crystal	case	theory	remark	result
CCH2CH2CHCCH2CHC adsorbed on Ir(211)	-	rev-vdW-DF2	-	net atoms-in-molecules (AIM) charge of the adsorbate -0.75 e; Δφ on adsorption at 1.09 nm² per adsorbate -1.02 eV; harmonic ν<sub>max</sub> of the adsorbate 3022 cm⁻¹
Rh(C2H4)2 adsorbed on Rh(111)	-	rev-vdW-DF2	-	net atoms-in-molecules (AIM) charge of the adsorbate 0.05 e; Δφ on adsorption at 1.01 nm² per adsorbate -0.85 eV; harmonic ν<sub>max</sub> of the adsorbate 3101 cm⁻¹
AlMe2Cl adsorbed on fluorinated α-Al2O3(0001), with 5.1 terminal F and 5.1 bridging F per nm²	coverage 0.73 per nm², intact	r2SCAN+rVV10	-	net QTAIM charge of the adsorbate 0.10 e; E<sub>vac</sub>(after adsorption) − E<sub>vac</sub>(before adsorption) -0.95 eV
MoH2(EtCp) adsorbed on Mo(110)	-	rev-vdW-DF2	-	net atoms-in-molecules (AIM) charge of the adsorbate -0.58 e; Δφ on adsorption at 1.12 nm² per adsorbate -0.68 eV; harmonic ν<sub>max</sub> of the adsorbate 3151 cm⁻¹
α-cristobalite SiO<sub>2</sub>(101) (4.9 single silanols per nm²) with adsorbed WO<sub>2</sub>Cl<sub>2</sub>	associative (non-dissociative) adsorption at 0.61 nm⁻²	r2SCAN+rVV10	-	net QTAIM charge of the adsorbate -0.01 e; E<sub>vac</sub>(after adsorption) − E<sub>vac</sub>(before adsorption) 0.21 eV
dmap adsorbed on Al/Ni-terminated NiAl(110)	dmap: 1-dimethylamino-2-propoxide	rev-vdW-DF2	-	net atoms-in-molecules (AIM) charge of the adsorbate -0.96 e; Δφ on adsorption at 0.94 nm² per adsorbate -1.66 eV; harmonic ν<sub>max</sub> of the adsorbate 3021 cm⁻¹
HI/TiN(100) adsorption system with a bare substrate	associative (non-dissociative) adsorption at 0.86 nm⁻²	r2SCAN+rVV10	the program warned about an electronic state; at best metastable, as a reacted form is lower in r2SCAN+rVV10	net QTAIM charge of the adsorbate -0.04 e; ΔΦ<sub>ads</sub> -0.12 eV
CH<sub>3</sub>C(C)CO adsorbate on Ru(0001)	-	rev-vdW-DF2	-	net atoms-in-molecules (AIM) charge of the adsorbate -1.02 e; Δφ on adsorption at 1.02 nm² per adsorbate -0.23 eV; harmonic ν<sub>max</sub> of the adsorbate 3028 cm⁻¹
SiHI2 adsorbed on Si-terminated ZrSi2(021) (axes c < a < b)	-	rev-vdW-DF2	-	net atoms-in-molecules (AIM) charge of the adsorbate -0.38 e; Δφ on adsorption at 0.92 nm² per adsorbate -0.13 eV; harmonic ν<sub>max</sub> of the adsorbate 1723 cm⁻¹
N<sub>2</sub>O on unpassivated, bare Pt(111)	associative (non-dissociative) adsorption at 0.94 nm⁻²	r2SCAN+rVV10	at best metastable, as a reacted form is lower in r2SCAN+rVV10	net QTAIM charge of the adsorbate -0.02 e; ΔΦ<sub>ads</sub> -0.17 eV
TiCl<sub>4</sub> adsorbed on H-terminated Ge(110), with one H on each top Ge atom	associative (non-dissociative) adsorption at 0.74 nm⁻²	r2SCAN+rVV10	-	net QTAIM charge of the adsorbate -0.03 e; E<sub>vac</sub>(after adsorption) − E<sub>vac</sub>(before adsorption) 0.06 eV
TaCl/Al<sub>3</sub>Ta(110) (Al-terminated)	-	rev-vdW-DF2	-	net atoms-in-molecules (AIM) charge of the adsorbate -0.88 e; Δφ on adsorption at 1.4 nm² per adsorbate 0.46 eV; harmonic ν<sub>max</sub> of the adsorbate 371 cm⁻¹
atomic Cl adsorbed on Si(111), with one Cl on each top Si atom	coverage of 0.87 × 10¹⁴ cm⁻²	r2SCAN+rVV10	a bond of the surface opens	net QTAIM charge of the adsorbate -0.74 e; E<sub>vac</sub>(after adsorption) − E<sub>vac</sub>(before adsorption) -0.04 eV; adsorbate spin magnetic moment from Hirshfeld partitioning (absolute value) 0.10 μ_B
SiMe3(NMe2) adsorbed on Co(0001), with a full layer of H in fcc hollows	coverage 1.19 per nm², intact	r2SCAN+rVV10	-	net QTAIM charge of the adsorbate 0.01 e; ΔΦ<sub>ads</sub> -0.42 eV; adsorbate spin magnetic moment from Hirshfeld partitioning (absolute value) 0.01 μ_B
SiMe3Cl adsorbed on bare monoclinic HfO2(001)	associative (non-dissociative) adsorption at 0.95 nm⁻²	r2SCAN+rVV10	the surface is metastable, as it has a lower form; at best metastable, as a reacted form is lower in r2SCAN+rVV10; a bond of the surface opens	net QTAIM charge of the adsorbate 0.06 e; E<sub>vac</sub>(after adsorption) − E<sub>vac</sub>(before adsorption) -1.26 eV
AlCl3 on clean Cu2O(111)	0.81 intact molecules per nm²	r2SCAN+rVV10	distant slab atoms move, so it may depend on the cell's size; the surface is metastable, as it has a lower form	net QTAIM charge of the adsorbate 0.22 e; E<sub>vac</sub>(after adsorption) − E<sub>vac</sub>(before adsorption) 0.09 eV